Simulation summary

Task: estimate the r2SCAN meta-GGA result for tetragonal TiFe4Si3 (P4/mmm, No. 123).
Answer: mean phonon frequency 309 cm-1, Debye temperature of the mean phonon frequency 593 K, widest phonon gap 0 cm-1, zero point energy 57.5 meV/atom and isochoric specific heat at 298 K 0.465 J/(g K)